Crystal & Space group & Case & Functional & Remark & Result \\
\hline
Cl occupying the oxygen site in amorphous 5:1:3 In-Ga-Zn oxide & - & O site with d(O–Ga) = 1.88 Å and d(O–In) = 2.16, 2.18, 2.23 Å in the defect-free cell & r²SCAN & a learned potential made the glass; not checked against measurements; one site in one model & Fermi level, counted upwards from the conduction band minimum, at which the ion takes two electrons and parts into a neutral O vacancy and a distant ion (charge +1) 0.65 eV \\
the reaction MoCl4* → MoCl3* + Cl* on Si-terminated Mo5Si3(110) & - & - & rev-vdW-DF2 & this method missed its lab check; a bond is so stretched that an adsorbate may be little more than its pieces; the path may not begin at the reactant's pose; it probably has a faster way to split & activation energy from the adsorbed reactant 0.02 eV \\
zinc-blende GaAs & F-43m & Ga on As's site next to Ga on As's site, charge 0, spin 1, about Cs symmetry, nucleus: Ga with 3 As at 2.44 to 2.45 Å and 1 Ga at 2.57 Å, 2.57 Å from the atom with the most spin, mean of 2 alike & DD-PBE0 on HSE06 geometries & the ground state is unsure & spin density integrated over the atom's Voronoi cell 0.196 electrons \\
bare InP(110) & - & W atom (in F5W; bonded to 5 F, and to P of the surface) of the adsorbed product of the step WF6 → WF5* + F*, coverage 0.68 per nm² & PBEsol ΔSCF on r²SCAN+rVV10 geometries & its lab check passed, but had no case like this; its calibration, in a metal, may not carry over; the product may have lower forms; less sure, as electrons probably drifted into a level that the hole pulls down; less sure for a transition metal in a compound & W 4f7/2 binding energy (referenced to the vacuum level of the adsorbate-free surface, calibrated to one measured line) 39.83 eV \\